Computed values

We ran PBEsol at r2SCAN's lattice on a defect pair of Mg replacing Si and vanadium replacing Si in 4H-carborundum (4H polytype, charge -2, C1 symmetry, local vibrational mode: the 2nd highest of 4, mostly of atoms other than the defect's Mg, in a phonon gap) (remark: its lab check passed, but had no case like this) and found that its harmonic wavenumber is 687 cm-1.
We ran r2SCAN on Hf replacing Al (Hf_Al) in Ru2Al3 (I4/mmm) (most stable of the symmetry-inequivalent sites) (remark: not checked against measurements) and found that its solution energy (against bulk Hf and bulk Al) is -0.34 eV.
When the homogeneous gas-phase protolytic reaction between YCl3 and H2O2 producing Y(OOH)Cl2 and HCl is calculated with collision-limit rate theory on r2SCAN-D4//ωB97X-D3(BJ) (remark: the same calculation in ωB97M-V missed its lab check on rates; no saddle was found, and the real rate may be far lower), the log10 of an upper bound on the rate constant in cm³ molecule⁻¹ s⁻¹ (100 °C, high-pressure limit) is -9.8, the log10 of an upper bound on the rate constant in cm³ molecule⁻¹ s⁻¹ (200 °C, high-pressure limit) is -9.8, the log10 of an upper bound on the rate constant in cm³ molecule⁻¹ s⁻¹ (300 °C, high-pressure limit) is -9.8 and the log10 of an upper bound on the rate constant in cm³ molecule⁻¹ s⁻¹ (400 °C, high-pressure limit) is -9.7.
We ran r2SCAN+rVV10 on the reaction SiH(NMe2)3 → SiH(NMe2)2* + NMe2* (dissociative adsorption) on bare siloxane-terminated α-quartz SiO2(0001) (slab area 1.44 nm² per cell) and found that its Si-O distance at the transition state (a bond that the reaction forms) is 1.71 Å, its N-Si distance at the transition state (a bond that the reaction forms) is 1.72 Å, its Si-N distance at the transition state (a bond that the reaction breaks) is 3.89 Å and its O-Si distance at the transition state (a bond that the reaction breaks) is 2.61 Å.